FeKO8Pd3 in Cm, #8 by r2SCAN -> effective electron mass in the c direction 2.3 m₀, me* along b 5.8 m₀
Ba3CrLuS6 in R-3c, #167 by r2SCAN+rVV10 -> electron effective mass in the ab plane 2.0 m₀, effective electron mass in the c direction 2.4 m₀
wurtzite BeS in P63mc by r2SCAN -> electron effective mass in the ab plane 0.52 m₀, effective electron mass in the c direction 0.30 m₀
At2HPr in R3m, #160 by r2SCAN+rVV10 -> electron effective mass in the ab plane 1.0 m₀, effective electron mass in the c direction 0.43 m₀
CaHfIn2O6 in R3, #146 by r2SCAN -> electron effective mass in the ab plane 0.39 m₀, effective electron mass in the c direction 0.36 m₀
BrClRb in I4/mmm, #139 by r2SCAN+rVV10 -> electron effective mass in the ab plane 6.3 m₀, effective electron mass in the c direction 0.58 m₀
CsUPuO6 in Imma by r2SCAN -> a-axis electron effective mass 18 m₀
Cl6HoLiNa2 in R3, #146 by r2SCAN+rVV10 -> electron effective mass in the ab plane 3.4 m₀, effective electron mass in the c direction 16 m₀
FeNb2PdSn2 in I-42d, #122 by r2SCAN -> electron effective mass in the ab plane 0.94 m₀, effective electron mass in the c direction 1.4 m₀
C18H26CuN4O8S2 in P-1, #2 by r2SCAN+rVV10 -> me* along b 14 m₀
rubidium hexachloroantimonate(V) in C2/c, #15 by r2SCAN+rVV10 -> effective electron mass at 14° to the a* axis 1.6 m₀, me* (14° from [001]) 3.6 m₀, me* along b 4.0 m₀
NiCo3O8 in C2/m by r2SCAN+U -> electron mass 15° off the [10−1] direction 0.91 m₀, electron mass 21° off the [101] direction 2.3 m₀, me* along b 2.9 m₀
Sr2VN3 in Cmcm by r2SCAN -> effective electron mass in the c direction 0.22 m₀, me* along b 1.4 m₀, a-axis electron effective mass 4.5 m₀
CaP2Si in P41212, #92 by r2SCAN -> electron effective mass in the ab plane 0.33 m₀, effective electron mass in the c direction 0.69 m₀
F8NiPt2 in C2/m, #12 by r2SCAN+U -> effective electron mass in the c direction 0.66 m₀, effective electron mass along a* 15 m₀
Ca4Se3S in P4/mmm by r2SCAN+rVV10 -> electron effective mass in the ab plane 0.40 m₀, effective electron mass in the c direction 0.42 m₀
lead chloroplatinate in R-3m, #166 by r2SCAN+rVV10 -> electron effective mass in the ab plane 0.50 m₀, effective electron mass in the c direction 0.40 m₀
La10MgO30Ti7 in P3, #143 by r2SCAN -> electron effective mass in the ab plane 2.4 m₀
SrCr2(P2O7)2 in P-1 by r2SCAN+U -> conduction-band effective mass along the [1−1−1] axis 0.80 m₀, electron mass 6° off the [01−1] direction 3.6 m₀, effective electron mass at 22° to the a* axis 13 m₀
GePuRbSe3 in P21/m, #11 by r2SCAN+rVV10 -> me* along b 0.19 m₀, a-axis electron effective mass 2.1 m₀, effective electron mass along c* 21 m₀
InUBr6 in R-3 by r2SCAN+U -> electron effective mass in the ab plane 11 m₀, effective electron mass in the c direction 24 m₀
FrH3Zn in P21/c, #14 by r2SCAN -> me* along b 0.33 m₀, me* (2° from [001]) 0.73 m₀, effective electron mass at 2° to the a* axis 11 m₀
Br6Cs2Rb3Tl in C2/m, #12 by r2SCAN+rVV10 -> me* along b 0.41 m₀, effective electron mass in the c direction 0.76 m₀, effective electron mass along a* 4.4 m₀
C17H10F5FeNO in P21, #4 by r2SCAN+rVV10 -> me* along b 1.9 m₀
GeLi2NpSe4 in P2/m, #10 by r2SCAN -> me* along b 3.1 m₀, conduction-band effective mass along the [10−1] axis 15 m₀, conduction-band effective mass along the [101] axis 43 m₀
CsInSe2 in C2/c, #15 by r2SCAN+rVV10 -> electron mass 4° off the ab-plane normal 0.33 m₀, electron effective mass perpendicular to that direction 0.24 m₀
Ca8P5H in I-4 by r2SCAN -> electron effective mass in the ab plane 2.9 m₀, effective electron mass in the c direction 2.0 m₀
ordered TlI0.2Cl0.8 in C2/m, #12 by r2SCAN+rVV10 -> conduction-band effective mass at 9° from the a axis 0.34 m₀, me* along b 0.35 m₀, electron mass 9° off the ab-plane normal 0.36 m₀
CoLa3O6 in Cmc21, #36 by r2SCAN+U -> me* along b 22 m₀, a-axis electron effective mass 22 m₀, effective electron mass in the c direction 27 m₀
Cl2F4K2Se in I4/mmm, #139 by r2SCAN -> electron effective mass in the ab plane 11 m₀, effective electron mass in the c direction 0.35 m₀
ClO8P2U in C2/m, #12 by r2SCAN -> a-axis electron effective mass 2.4 m₀, me* along b 6.1 m₀
SrAlON in Pca21 by r2SCAN -> a-axis electron effective mass 0.34 m₀, effective electron mass in the c direction 0.40 m₀, me* along b 0.42 m₀